Computed values

Within DFT (r2SCAN), EuCO2Cl (C2/m, no. 12) is found to have a mean atoms-in-molecules (AIM) basin volume for Eu of 18.3 Å^3, a mean atoms-in-molecules (AIM) basin volume for C of 4.8 Å^3, a mean atoms-in-molecules (AIM) basin volume for O of 13.4 Å^3 and a mean atoms-in-molecules (AIM) basin volume for Cl of 27.8 Å^3.